First-principles data

## rutile F₂Zn [P4₂/mnm]
DFT (PBE) results
remark: without LO-TO splitting
ω_max(Γ): 480 1/cm
expt.: highest zone-centre phonon 522 cm⁻¹ (rutile, B2g Raman)